Computed values

Calculations on gaseous Mo(C2Me2)(CO)5 (name: (2-butyne)pentacarbonylmolybdenum) with ωB97M-V without VV10//ωB97X-D3(BJ) (remark: not checked against measurements) yield an orientationally averaged static electronic polarizability of 25.5 Å^3.